First-principles data

1. C2NbSi in P3m1, substitutional tantalum impurity at the niobium site (Ta_Nb), site fraction 1/9: GGA-PBE density of states within about 0.4 eV of the Fermi level 0.450 states/eV per atom
2. Bi3SbSe3Te3, substitutional iodine impurity at the selenium site (I_Se) (next to 3 Bi) in a sheet, site fraction 1/6: HSE (remark: doubtful) net spin moment of the cell 0.000 μB, largest spin moment on one atom 0.000 μB